DFT results

HSE06 on r2SCAN geometries gives an O atom (bonded to 2 Ga and 1 Zn; 3.95 Å from the defect) at an O vacancy with one H 3.8 Å away (charge -1; as H on metal; the missing O was bonded to 3 Ga; the metals nearest to the vacant site are Ga at 1.4 Å, In at 2.1 Å, Zn at 2.4 Å, Ga at 3.3 Å and Ga at 3.4 Å) in amorphous In-Ga-Zn oxide (In:Ga:Zn = 1:3:2) (remark: such values missed their lab check; a learned potential made the glass; metals trap two of the electrons, and in HSE06 such forms are almost never as stable as charge +1) a quadrupole coupling C_Q of ¹⁷O of 4.97 MHz.
r2SCAN gives polar orthorhombic (Pca21) Hf0.5Zr0.5O2 with Pr on 6.25% of the cation sites and compensating vacancies on 1.56% of the O sites (fully relaxed at zero stress, one Hf15Zr15Pr2O63 special quasirandom structure, uniform switching path that exchanges the polar and spacer layers) (remark: not checked against measurements; the saddle didn't fully converge; the band's highest image may be no saddle; another path to the same state is lower) a switching barrier of 66.1 meV per formula unit.